MgZrRh(100) surface (No. 129) (13.0 Å film) was studied in r²SCAN+D3(BJ)-ATM, where its surface energy equals 2.09 J/m2. tungsten diarsenide(010) surface (No. 36) (17.6 Å film) was studied in PET-OMat-S (machine-learned potential), where its surface energy equals 0.87 J/m2. ScNbGe(001) surface (No. 129) (7.4 Å film) was studied in r²SCAN+SOC, where its surface energy equals 1.14 J/m2. LaAuO(101) surface (No. 129) (3.5 Å film) was studied in MS-PBEl (remark: doubtful: it includes the strain energy of another functional's geometry), where its surface energy equals 0.55 J/m2.